First-principles data

Ca₂AlCrO₅ (space group Ima2, no. 46) | r2SCAN+U | highest magnetic moment on any atom 2.35 μ_B | μ0M 0.00 T | E(lowest non-FM order) − E(FM) -85 meV per magnetic atom
FeSbO₄ (space group Cmmm, no. 65) | r2SCAN+U | highest magnetic moment on any atom 4.03 μ_B | μ0M 0.00 T | E(lowest non-FM order) − E(FM) -30 meV per magnetic atom
YSc₂Rh (space group Pnma, no. 62) | r²SCAN | highest magnetic moment on any atom 0.08 μ_B | μ0M 0.07 T | Fermi-level spin polarization magnitude 11 %
Dy₂Cr₂Fe₁₂Al₃ (space group R3̄m, no. 166) | r²SCAN (remark: 4f moments left out) | highest magnetic moment on any atom 2.61 μ_B | μ0M 1.17 T | Fermi-level spin polarization magnitude 33 % | E(lowest non-FM order) − E(FM) 126 meV per magnetic atom
ScNi₃Si₂ (space group C2/m, no. 12) | r²SCAN (remark: the magnetic order is undecided) | highest magnetic moment on any atom 0.17 μ_B | μ0M 0.03 T | Fermi-level spin polarization magnitude 5 % | E(lowest non-FM order) − E(FM) 3 meV per magnetic atom
TiV₂O₆ (space group Cm, no. 8) | r2SCAN+U | highest magnetic moment on any atom 0.78 μ_B | μ0M 0.00 T | E(lowest non-FM order) − E(FM) -1 meV per magnetic atom
B2 CoAl | r2SCAN+rVV10 | highest magnetic moment on any atom 0.57 μ_B | μ0M 0.00 T | Fermi-level spin polarization magnitude 0.00 % | E(lowest non-FM order) − E(FM) -20 meV per magnetic atom
Sr₄Cu₃Mn₂O₄S₄ (space group Ibam, no. 72) | r²SCAN (remark: the magnetic order is undecided) | highest magnetic moment on any atom 3.62 μ_B | μ0M 0.00 T | Fermi-level spin polarization magnitude 0.00 % | E(lowest non-FM order) − E(FM) -3 meV per magnetic atom
Bi₁₆O₂₅ (space group I4̄2m, no. 121) | r2SCAN+rVV10 | highest magnetic moment on any atom 0.49 μ_B | μ0M 0.04 T | E(lowest non-FM order) − E(FM) 4 meV per magnetic atom
CaMnB2O5 (space group P21/c) | r2SCAN+U | highest magnetic moment on any atom 4.25 μ_B | μ0M 0.00 T | E(lowest non-FM order) − E(FM) -21 meV per magnetic atom
V3Mn4Al (space group Im-3m) | r2SCAN+rVV10 | highest magnetic moment on any atom 2.89 μ_B | μ0M 0.44 T | Fermi-level spin polarization magnitude 89 %
Co₃Pd₄ (space group C2/m, no. 12) | r²SCAN | highest magnetic moment on any atom 2.24 μ_B | μ0M 0.92 T | Fermi-level spin polarization magnitude 66 % | E(lowest non-FM order) − E(FM) 63 meV per magnetic atom
VS (space group P6₃/mmc, no. 194) | r²SCAN | highest magnetic moment on any atom 2.22 μ_B | μ0M 0.00 T | E(lowest non-FM order) − E(FM) -354 meV per magnetic atom
CrGeSe₃ (space group R3̄, no. 148) | r2SCAN+rVV10 (remark: the magnetic order is undecided) | highest magnetic moment on any atom 2.96 μ_B | μ0M 0.31 T | E(lowest non-FM order) − E(FM) 3 meV per magnetic atom
Ba2LaRh (space group P4/nmm) | r2SCAN+rVV10 (remark: the magnetic order is undecided) | highest magnetic moment on any atom 0.08 μ_B | μ0M 0.00 T | Fermi-level spin polarization magnitude 35 %
MnCoGa (space group P3̄m1, no. 164) | r²SCAN | highest magnetic moment on any atom 3.54 μ_B | μ0M 0.00 T | Fermi-level spin polarization magnitude 0.00 % | E(lowest non-FM order) − E(FM) -25 meV per magnetic atom